r2SCAN meta-GGA predicts that Ga$_2$La$_2$PbBaO$_8$ in P$\bar{1}$, no. 2 has a total magnetic moment per atom of 0.0 μ_B/atom. r2SCAN+rVV10 gives Cu2Se3 in Fdd2 a total magnetic moment per atom of 0.0 μ_B/atom. r2SCAN meta-GGA gives h-tungstic oxide in P6$_3$/mcm, no. 193 a total magnetic moment per atom of 0.0 μ_B/atom. r2SCAN meta-GGA gives lead(II) selenite in P4$_1$, no. 76 a total magnetic moment per atom of 0.0 μ_B/atom.